With B2GP-PLYP-D3(BJ)//ωB97X-D3(BJ), we obtain for the gas-phase dissociative ionization e⁻ + GeH(OMe)3 → Ge(OMe)3 + H⁺ + 2 e⁻ (remark: not checked against measurements) a thermochemical threshold at 0 K of 17.00 eV.
Calculations on a Ga atom (bonded to 4 O at 1.81 to 1.89 Å) in amorphous InGaZnO_x (In/Ga/Zn molar ratio 1/4/1) (quenched sample no. 1, free of defects) with HSE06 on r2SCAN geometries (remark: such values missed their lab check; a learned potential made the glass; the sign means little, as η is near 1) yield a C_Q(⁷¹Ga) of -15.9 MHz.
Calculations on an O vacancy in amorphous In-Ga-Zn oxide (In:Ga:Zn = 4:1:1) with HSE06 (relaxed in HSE06) (remark: a learned potential made the glass; probably too shallow; leaves out levels buried in the valence band; some of its traps are shallow in r2SCAN, and may ionise in a larger cell) yield a σ(occupied KS defect level) over sites, q = 0 of 0.28 eV.
With r2SCAN+rVV10, we obtain for RuO4 adsorbed on a full inhibitor layer of 1,2,4-triazole (bound by triazole + NH2* → C2H2N3* + NH3; 3.4 per nm²) on a-Si3N4 with 4.3 NH2/nm² and 4.3 NH/nm² (1.16 nm² surface unit cell) (remark: not checked against measurements; one patch of a glass that a learned potential made; the slab has a lower form) a molecular ΔE_ads (negative for binding) of -0.68 eV.